Relaxed structures from a DFT study of the Ga vacancy at the P core of the 30° Shockley partial in GaP (F-43m)

They can include metastable forms and reference structures, such as a clean host or a free molecule. Learned potentials proposed many of the starting structures, and made any amorphous part.

The defect in the dipole's cell (Ga287P288, charge -2, net moment 1 μB), relaxed in r2SCAN:
575
Lattice="20.6184 -18.908 0.9328 19.5518 18.908 -0.8187 0 0 15.4207" pbc="T T T"
P 12.018 9.059 -0.352
Ga 27.62 9.822 -0.272
P 16.519 5.894 -0.181
Ga 25.431 6.671 -0.193
P 18.743 9.038 -0.156
P 25.408 9.027 -0.194
Ga 14.262 9.831 -0.227
P 14.296 12.199 -0.198
Ga 23.268 3.528 -0.093
P 23.213 5.887 -0.144
Ga 18.749 6.674 -0.146
Ga 20.972 9.825 -0.146
P 20.996 12.188 -0.107
Ga 16.541 12.977 -0.122
Ga 23.224 12.982 -0.132
P 16.616 15.338 -0.036
P 23.317 15.339 -0.033
Ga 18.865 16.138 -0.006
Ga 14.48 0.367 0.068
Ga 25.817 -2.743 0.226
P 12.289 -0.371 0.173
Ga 12.402 -2.71 0.311
P 30.429 -3.439 0.386
Ga 10.294 -6.004 0.491
Ga 30.41 -5.827 0.476
P 8.07 -6.75 0.574
P 10.232 -3.683 0.599
Ga 5.993 -2.728 0.704
Ga 32.702 -2.697 0.827
P 6.202 -0.399 0.946
Ga 3.995 0.386 0.992
P 39.668 -0.403 1.074
Ga 37.463 0.398 1.126
P 32.876 -0.351 1.233
P 4.115 2.76 1.173
Ga 6.388 3.514 1.263
P 6.403 5.899 1.324
Ga 33.168 3.602 1.445
P 33.201 5.951 1.48
Ga 8.647 6.678 1.484
P 10.874 2.679 1.554
P 30.954 2.885 1.611
P 13.134 5.87 1.642
Ga 28.754 6.721 1.613
P 28.74 9.063 1.636
Ga 10.897 9.872 1.55
Ga 13.108 3.476 1.696
P 26.552 5.896 1.725
Ga 15.369 6.663 1.728
P 15.382 9.036 1.712
Ga 24.304 9.817 1.744
Ga 10.421 0.242 1.768
P 17.692 2.743 1.829
P 24.393 2.745 1.837
Ga 19.916 3.525 1.844
Ga 26.604 3.535 1.777
P 19.871 5.887 1.789
Ga 22.096 6.671 1.784
P 22.081 9.032 1.777
Ga 17.618 9.82 1.768
P 17.65 12.185 1.806
P 24.314 12.177 1.78
Ga 19.884 12.977 1.827
P 28.885 -0.387 1.88
Ga 24.517 0.387 1.933
P 19.956 15.337 1.911
Ga 22.192 16.146 1.895
P 15.59 -0.401 2.021
P 22.303 -0.403 1.967
Ga 17.8 0.385 1.982
P 18.026 -16.14 2.126
Ga 20.256 -15.348 2.097
P 20.215 -3.543 2.101
Ga 15.734 -2.752 2.123
Ga 22.439 -2.76 2.104
P 20.306 -12.984 2.169
Ga 15.866 -12.182 2.225
Ga 22.543 -12.201 2.181
P 15.866 -9.826 2.246
P 22.554 -9.835 2.203
Ga 24.791 -9.051 2.245
Ga 18.087 -9.042 2.204
P 18.058 -6.684 2.184
P 24.776 -6.685 2.217
Ga 20.281 -5.9 2.169
P 13.531 -3.553 2.21
P 26.968 -3.529 2.194
Ga 29.204 -2.705 2.237
Ga 30.942 0.626 2.242
Ga 13.599 -5.904 2.261
Ga 27.012 -5.89 2.284
P 29.281 -9.845 2.382
Ga 11.418 -9.088 2.37
P 11.404 -6.747 2.398
P 31.538 -6.653 2.438
Ga 6.993 -5.986 2.527
P 9.147 -2.738 2.477
P 7.109 -3.627 2.597
Ga 33.793 -5.903 2.651
P 33.851 -3.541 2.737
Ga 36.122 -2.772 2.831
Ga 7.837 0.237 2.79
P 2.795 -0.399 2.867
Ga 0.592 0.403 2.917
P 36.351 -0.413 3.034
Ga 34.156 0.364 3.13
P 7.515 2.695 3.184
P 34.255 2.755 3.329
Ga 9.743 3.485 3.425
P 9.779 5.874 3.446
Ga 32.097 6.717 3.429
Ga 29.883 3.691 3.55
P 29.856 6.013 3.543
Ga 12.01 6.676 3.543
P 12.02 9.059 3.504
Ga 14.26 9.835 3.627
Ga 27.626 9.801 3.589
P 14.284 2.714 3.666
P 27.721 2.756 3.697
Ga 16.524 3.504 3.729
P 16.504 5.875 3.67
P 23.216 5.884 3.709
Ga 18.737 6.662 3.707
Ga 25.434 6.67 3.659
P 18.736 9.028 3.698
P 25.407 9.024 3.661
Ga 20.966 9.82 3.708
P 14.288 12.205 3.658
P 20.992 12.184 3.744
Ga 16.532 12.978 3.735
Ga 23.22 12.982 3.722
Ga 27.794 0.374 3.823
P 21.054 2.741 3.778
Ga 23.269 3.525 3.758
P 16.596 15.339 3.827
P 23.306 15.344 3.785
Ga 18.841 16.138 3.847
P 12.029 -0.435 3.874
P 18.971 -0.403 3.894
P 25.595 -0.402 3.899
Ga 14.294 0.344 3.874
Ga 21.178 0.383 3.882
P 21.359 -16.136 4.017
Ga 23.61 -15.355 4.031
P 16.872 -3.548 4.045
Ga 19.085 -2.759 4.017
Ga 16.914 -15.349 4.069
P 16.966 -12.983 4.136
P 23.656 -12.985 4.109
Ga 19.191 -12.196 4.103
P 19.2 -9.833 4.128
Ga 21.429 -9.049 4.126
P 21.406 -6.687 4.105
Ga 16.941 -5.902 4.113
Ga 23.638 -5.905 4.129
P 23.577 -3.546 4.055
Ga 25.808 -2.752 4.088
Ga 12.382 -2.727 4.108
Ga 25.903 -12.202 4.169
P 25.919 -9.828 4.186
Ga 14.755 -9.049 4.184
P 14.728 -6.697 4.17
P 28.171 -6.655 4.238
P 30.443 -3.436 4.237
P 12.544 -9.852 4.271
Ga 28.162 -9.036 4.286
Ga 10.252 -5.972 4.315
Ga 30.415 -5.825 4.329
P 10.163 -3.597 4.281
P 8.054 -6.764 4.449
Ga 5.98 -2.711 4.564
P 6.208 -0.367 4.616
Ga 32.739 -2.728 4.67
Ga 31.009 0.622 4.724
Ga 3.977 0.386 4.787
P 39.609 -0.401 4.932
Ga 37.405 0.4 5.004
P 4.108 2.761 5.019
P 33.064 -0.407 5.077
Ga 6.375 3.537 5.062
P 6.397 5.911 5.174
Ga 33.188 3.606 5.28
P 33.209 5.952 5.337
Ga 8.646 6.675 5.336
P 30.989 2.867 5.428
Ga 10.896 9.87 5.405
P 10.918 2.666 5.459
P 13.14 5.875 5.502
Ga 28.751 6.724 5.497
P 28.741 9.063 5.507
Ga 13.154 3.495 5.569
Ga 26.596 3.539 5.613
P 19.87 5.882 5.64
P 26.548 5.899 5.582
Ga 15.377 6.664 5.583
Ga 22.094 6.664 5.635
P 15.381 9.034 5.565
P 22.072 9.022 5.631
Ga 17.618 9.817 5.622
Ga 24.293 9.802 5.599
P 24.288 12.156 5.638
P 29.058 -0.338 5.726
P 17.695 2.74 5.671
P 24.386 2.745 5.692
Ga 19.919 3.521 5.692
P 17.647 12.181 5.657
Ga 19.879 12.974 5.677
Ga 22.179 16.147 5.731
P 15.603 -0.406 5.774
P 22.284 -0.405 5.833
Ga 17.814 0.38 5.785
Ga 24.488 0.386 5.811
P 19.947 15.335 5.753
Ga 15.727 -2.756 5.949
Ga 11.157 0.323 5.939
P 18.01 -16.138 5.984
Ga 20.242 -15.344 5.951
P 20.3 -12.98 6.024
Ga 22.536 -12.193 6.032
P 18.057 -6.685 6.043
Ga 20.28 -5.902 6.026
P 13.52 -3.576 6.013
P 20.212 -3.544 5.959
P 26.989 -3.51 6.048
Ga 22.435 -2.761 5.962
Ga 15.871 -12.179 6.078
P 15.867 -9.825 6.105
P 22.552 -9.828 6.058
Ga 18.088 -9.042 6.061
Ga 24.791 -9.043 6.101
P 24.782 -6.676 6.072
Ga 13.606 -5.925 6.099
Ga 27.022 -5.877 6.139
Ga 29.232 -2.673 6.086
P 29.281 -9.848 6.24
Ga 11.418 -9.092 6.202
P 11.405 -6.748 6.203
P 31.535 -6.654 6.296
Ga 6.948 -5.977 6.392
Ga 9.132 -2.879 6.363
Ga 33.788 -5.903 6.515
P 6.94 -3.635 6.471
P 33.837 -3.538 6.615
Ga 36.103 -2.761 6.697
P 2.759 -0.395 6.676
Ga 0.566 0.403 6.745
Ga 7.058 0.391 6.681
P 36.281 -0.397 6.927
P 9.146 -0.594 7.039
P 7.46 2.73 7.024
Ga 34.069 0.423 7.051
P 34.241 2.788 7.197
Ga 9.756 3.451 7.316
P 9.762 5.848 7.3
Ga 32.09 6.72 7.284
Ga 29.891 3.585 7.387
P 29.873 5.942 7.392
Ga 12.002 6.666 7.401
P 12.014 9.051 7.358
Ga 27.619 9.826 7.442
P 14.354 2.741 7.53
P 27.703 2.772 7.544
P 16.524 5.895 7.526
Ga 25.432 6.668 7.517
P 25.408 9.024 7.516
Ga 14.259 9.826 7.482
P 14.292 12.194 7.511
Ga 27.869 0.42 7.619
P 21.051 2.741 7.633
Ga 16.574 3.534 7.585
Ga 23.269 3.527 7.614
P 23.213 5.885 7.565
Ga 18.753 6.672 7.563
P 18.737 9.034 7.554
Ga 20.964 9.816 7.564
P 20.974 12.176 7.6
Ga 16.536 12.974 7.587
Ga 23.195 12.964 7.578
P 18.939 -0.4 7.746
P 25.652 -0.389 7.727
Ga 14.6 0.389 7.73
Ga 21.153 0.381 7.74
P 16.606 15.335 7.673
P 23.221 15.321 7.652
Ga 18.85 16.137 7.701
P 12.445 -0.44 7.792
P 21.349 -16.136 7.866
Ga 16.911 -15.343 7.932
Ga 23.596 -15.344 7.87
P 16.854 -3.542 7.892
P 23.582 -3.538 7.909
Ga 19.072 -2.756 7.868
Ga 25.815 -2.742 7.936
P 16.964 -12.979 7.995
P 23.649 -12.978 7.959
Ga 19.189 -12.193 7.96
Ga 25.896 -12.201 8.022
P 19.2 -9.83 7.985
P 25.916 -9.828 8.042
Ga 14.747 -9.049 8.042
Ga 21.429 -9.045 7.983
P 14.716 -6.694 8.029
P 21.408 -6.683 7.961
Ga 16.931 -5.899 7.967
Ga 23.64 -5.899 7.983
Ga 12.481 -2.799 7.974
P 12.528 -9.835 8.13
Ga 28.16 -9.037 8.141
P 28.168 -6.656 8.095
P 30.43 -3.439 8.098
Ga 10.314 -6.057 8.168
Ga 30.411 -5.827 8.187
P 10.339 -3.746 8.15
P 8.069 -6.744 8.292
Ga 5.873 -2.78 8.418
Ga 32.705 -2.697 8.539
P 5.914 -0.408 8.559
Ga 3.766 0.421 8.659
P 39.638 -0.403 8.787
Ga 37.442 0.398 8.84
P 32.882 -0.352 8.947
P 4.066 2.774 8.876
Ga 6.344 3.538 8.94
P 6.387 5.909 9.032
Ga 33.169 3.604 9.159
P 33.201 5.954 9.197
Ga 8.642 6.667 9.195
P 9.214 -0.606 9.319
P 10.979 2.703 9.31
P 30.956 2.884 9.323
Ga 28.755 6.726 9.325
P 28.742 9.07 9.348
Ga 10.895 9.867 9.261
Ga 13.204 3.527 9.424
P 13.156 5.896 9.355
P 26.553 5.899 9.437
Ga 15.392 6.678 9.44
P 15.386 9.044 9.423
P 17.711 2.749 9.537
P 24.392 2.748 9.547
Ga 26.604 3.537 9.487
P 19.877 5.89 9.498
Ga 22.1 6.671 9.494
P 22.079 9.03 9.487
Ga 17.621 9.823 9.48
Ga 24.3 9.814 9.453
P 17.644 12.186 9.518
P 24.301 12.169 9.485
Ga 19.876 12.973 9.54
P 28.886 -0.385 9.592
Ga 24.513 0.388 9.643
Ga 19.931 3.53 9.552
P 19.932 15.333 9.623
Ga 22.159 16.137 9.611
P 15.649 -0.398 9.709
P 22.298 -0.401 9.676
Ga 11.308 0.375 9.653
Ga 17.849 0.391 9.681
P 18.016 -16.14 9.837
Ga 20.242 -15.343 9.805
P 20.207 -3.539 9.811
Ga 15.761 -2.755 9.832
Ga 22.434 -2.757 9.814
P 20.299 -12.98 9.879
Ga 15.866 -12.179 9.938
Ga 22.533 -12.195 9.889
P 22.549 -9.83 9.914
Ga 18.085 -9.04 9.916
P 18.054 -6.681 9.897
P 24.773 -6.68 9.928
Ga 20.278 -5.898 9.88
P 13.561 -3.563 9.921
P 26.967 -3.525 9.905
Ga 29.203 -2.704 9.947
P 15.864 -9.823 9.962
Ga 24.785 -9.045 9.956
Ga 13.608 -5.916 9.97
Ga 27.01 -5.886 9.994
Ga 9.204 -2.887 10.028
Ga 30.946 0.625 9.954
P 29.279 -9.854 10.092
Ga 11.418 -9.076 10.085
P 11.405 -6.732 10.112
P 31.538 -6.657 10.149
Ga 6.964 -5.954 10.234
P 6.986 -3.607 10.285
Ga 33.793 -5.906 10.363
P 33.853 -3.542 10.45
Ga 7.225 0.384 10.368
Ga 36.125 -2.773 10.547
P 2.731 -0.404 10.591
Ga 0.542 0.404 10.64
P 36.354 -0.415 10.758
Ga 34.158 0.363 10.849
P 7.508 2.713 10.854
P 34.256 2.754 11.043
Ga 32.094 6.73 11.144
Ga 9.792 3.453 11.18
P 9.772 5.851 11.15
P 12.017 9.055 11.214
Ga 29.884 3.694 11.261
P 29.857 6.017 11.253
Ga 12.01 6.671 11.26
Ga 14.26 9.834 11.34
Ga 27.632 9.837 11.293
P 14.345 2.749 11.395
P 27.721 2.759 11.408
Ga 16.573 3.532 11.447
P 16.524 5.895 11.384
P 23.221 5.891 11.42
Ga 18.754 6.675 11.419
Ga 25.44 6.682 11.37
P 18.743 9.037 11.409
P 25.416 9.039 11.369
Ga 20.971 9.823 11.419
P 14.289 12.204 11.371
Ga 23.217 12.977 11.431
Ga 27.793 0.376 11.534
P 21.058 2.745 11.492
Ga 23.273 3.53 11.471
P 20.991 12.185 11.455
Ga 16.534 12.978 11.45
P 16.603 15.34 11.545
P 23.279 15.337 11.502
P 18.972 -0.397 11.619
P 25.593 -0.399 11.61
Ga 14.487 0.392 11.609
Ga 21.181 0.387 11.599
Ga 18.852 16.137 11.575
P 21.339 -16.135 11.727
Ga 23.583 -15.341 11.743
Ga 19.084 -2.755 11.734
P 12.277 -0.411 11.664
Ga 16.914 -15.348 11.784
P 16.966 -12.982 11.85
P 23.645 -12.977 11.819
Ga 19.191 -12.195 11.818
P 19.198 -9.831 11.841
Ga 21.428 -9.047 11.84
P 21.403 -6.685 11.817
Ga 16.938 -5.897 11.828
Ga 23.635 -5.903 11.841
P 16.869 -3.541 11.771
P 23.573 -3.543 11.765
Ga 12.43 -2.765 11.838
Ga 25.805 -2.75 11.798
Ga 25.89 -12.197 11.882
P 25.916 -9.825 11.895
Ga 14.752 -9.039 11.901
P 14.722 -6.686 11.894
P 28.17 -6.653 11.945
P 30.444 -3.436 11.947
P 12.539 -9.833 11.992
Ga 28.16 -9.032 11.992
Ga 10.27 -5.895 12.029
Ga 30.415 -5.825 12.039
P 8.07 -6.721 12.143
P 10.227 -3.528 12.054
Ga 5.955 -2.769 12.26
Ga 32.74 -2.729 12.382
P 6.176 -0.41 12.358
Ga 31.009 0.622 12.437
Ga 3.954 0.393 12.476
P 39.622 -0.403 12.678
Ga 37.414 0.397 12.732
P 4.098 2.761 12.717
P 33.063 -0.408 12.792
Ga 6.362 3.526 12.789
P 6.397 5.904 12.872
Ga 33.188 3.608 12.991
P 33.21 5.955 13.047
Ga 8.643 6.684 13.039
P 30.989 2.868 13.138
Ga 10.895 9.872 13.116
P 10.948 2.704 13.179
P 13.151 5.893 13.215
Ga 28.752 6.736 13.204
P 28.741 9.077 13.21
Ga 13.177 3.518 13.288
Ga 26.597 3.544 13.324
P 26.55 5.905 13.292
Ga 15.387 6.677 13.296
Ga 22.1 6.672 13.347
P 15.389 9.044 13.277
P 22.081 9.032 13.342
Ga 17.626 9.825 13.334
Ga 24.302 9.817 13.308
P 24.307 12.172 13.345
P 29.057 -0.337 13.436
P 17.705 2.747 13.397
P 24.387 2.749 13.405
Ga 19.927 3.528 13.41
P 19.876 5.889 13.354
P 17.658 12.188 13.371
Ga 19.893 12.981 13.394
Ga 17.824 0.388 13.524
Ga 24.486 0.389 13.525
P 19.979 15.341 13.479
Ga 22.225 16.147 13.47
P 15.615 -0.396 13.555
P 22.282 -0.403 13.551
Ga 11.171 0.361 13.602
P 18.012 -16.14 13.699
Ga 20.244 -15.346 13.672
P 20.301 -12.982 13.739
Ga 20.279 -5.9 13.739
P 20.212 -3.541 13.674
Ga 22.435 -2.759 13.675
Ga 15.726 -2.75 13.689
Ga 15.871 -12.177 13.791
Ga 22.536 -12.196 13.753
P 15.866 -9.821 13.818
P 22.553 -9.829 13.771
Ga 18.087 -9.04 13.774
Ga 24.791 -9.044 13.814
P 18.056 -6.682 13.757
P 24.782 -6.676 13.782
Ga 13.598 -5.896 13.824
Ga 27.021 -5.877 13.848
P 13.514 -3.543 13.788
P 26.989 -3.511 13.756
Ga 29.231 -2.673 13.795
P 29.279 -9.842 13.94
Ga 11.411 -9.053 13.923
P 11.389 -6.7 13.933
P 31.535 -6.653 14.006
Ga 6.97 -5.946 14.094
Ga 9.177 -2.763 14.101
Ga 33.789 -5.902 14.228
P 6.995 -3.606 14.165
P 33.839 -3.538 14.327
Ga 36.106 -2.762 14.412
P 2.863 -0.397 14.429
Ga 7.205 0.383 14.382
Ga 0.641 0.396 14.475
P 9.286 -0.514 14.6
P 36.283 -0.398 14.647
P 7.472 2.742 14.724
Ga 34.071 0.423 14.764
P 34.244 2.788 14.907
Ga 9.749 3.497 15.029
P 9.758 5.884 14.993
Ga 32.089 6.724 14.991
Ga 29.891 3.588 15.095
P 29.872 5.945 15.098
Ga 12.001 6.675 15.114
P 14.332 2.731 15.249
Ga 27.869 0.42 15.329
P 27.703 2.773 15.253
Ga 16.551 3.528 15.301
P 25.653 -0.39 15.437
P 21.051 2.742 15.35
P 18.934 -0.398 15.48
Ga 21.149 0.383 15.461
P 21.37 -16.14 15.579
Ga 23.619 -15.359 15.601
Ga 16.914 -15.344 15.644
P 16.858 -3.54 15.619
P 23.585 -3.539 15.619
Ga 19.073 -2.755 15.587
P 16.966 -12.98 15.705
P 23.66 -12.989 15.673
Ga 19.192 -12.194 15.674
Ga 25.908 -12.214 15.739
P 19.202 -9.831 15.695
Ga 21.432 -9.047 15.695
P 14.712 -6.686 15.744
P 21.41 -6.685 15.671
Ga 16.929 -5.896 15.682
Ga 23.642 -5.9 15.694
P 12.526 -9.831 15.835
P 25.921 -9.836 15.75
Ga 14.744 -9.042 15.753
Ga 28.161 -9.038 15.849
P 28.168 -6.657 15.803
